Compound	Space group	Case	Theory	E_f [eV atom⁻¹]	experimental value
hexagonal Al2Co3Y	P6/mmm, #191	-	DFT (PBEsol)	-0.40	-
monoclinic ruthenium diselenide	P21/m, #11	NM calculation	r2SCAN+rVV10	-0.41	RuSe2 (pyrite type, Pa-3): formation enthalpy = -0.5579 eV/atom (298 K)